Q: What does MACE-MPA-0+D3(BJ) (machine-learned potential) give for BaPbZr2O6 [Imm2]?
A: The compression modulus is 138 GPa.

Task: estimate the r2SCAN0 result for K4GaBr5 [I4].
Answer: computed Eg 5.27 eV

Task: estimate the SevenNet-0 (machine-learned potential) result for PdIn6 [P4/mmm].
Answer: V/N 25.6 Å^3/atom

Q: What does r2SCAN+rVV10 give for Pt3MgO6 [Cmmm]?
A: The computed Eg is 0.55 eV.